Calculated properties

| Compound | Symmetry | Case | Theory | Result |
|---|---|---|---|---|
| cubic YFeO3 (YFO) | Pm-3m | - | GGA-PBEsol | electronic density of states near the Fermi level (within about 0.2 eV) 0.490 states/eV per atom; spin polarisation in the vicinity of the Fermi level -67.09 %; maximum spin magnetic moment on a single atom 2.315 μB |
| tetragonal Cu1 F1 P1 Sn1 | P4/mmm | - | WC | electronic density of states near the Fermi level (within about 0.2 eV) 0.139 states/eV per atom; Hill shear modulus 38.62 GPa; Young's modulus E in the Hill approximation 99.66 GPa; C11 106.5 GPa; C12 41.89 GPa; C13 40.45 GPa |
| orthorhombic vanadium tantalum silicide VTaSi2 | Pmmm | at 20 GPa | revPBE | electronic density of states near the Fermi level (within about 0.2 eV) 0.577 states/eV per atom |
| monoclinic Ge1 Pd2 Pt2 Si3 | Pm | under +4.5% shear between [100] and [010] | GGA-PBE | electronic density of states near the Fermi level (within about 0.2 eV) 0.261 states/eV per atom |
| Al3PNSb | P3m1 | - | GGA-PBEsol | electronic density of states near the Fermi level (within about 0.2 eV) 0.288 states/eV per atom |
| tetragonal copper potassium selenide Cu2KSe2 | I4/mmm | - | r2SCAN meta-GGA | electronic density of states near the Fermi level (within about 0.2 eV) 0.496 states/eV per atom |
| Cu2OSe | P-4m2 | +2.25% shear strain between [100] and [001] | PBE+D3(BJ) | electronic density of states near the Fermi level (within about 0.2 eV) 0.442 states/eV per atom; mean Fermi velocity ⟨v_F⟩ 4.583 10⁵ m/s |
| tetragonal hafnium niobium nitride HfNb4N5 | I4/m | - | GGA-PBE | electronic density of states near the Fermi level (within about 0.2 eV) 0.318 states/eV per atom |